First-principles data

Formula & Space group & Case & Theory & Electron band mass [mₑ] \\
\hline
C6H6In2F2O4 & P-1 & - & r2SCAN+D3(BJ)-ATM & 0.98 \\
Mg5HgS4Se2 & P3m1 & -1.5% biaxial strain in the (11-20) plane & PBEsol & 0.20 \\